When InAlTe3 in P63/mmc is calculated with DFT-PBE, the density is 5.367 g/cc, the average nearest-neighbor distance ⟨dNN⟩ is 2.818 Å, the unit-cell parameter a is 4.607 Å, the unit-cell parameter c is 17.66 Å and the Te-site bond distance averaged over the first neighbor shell is 2.928 Å.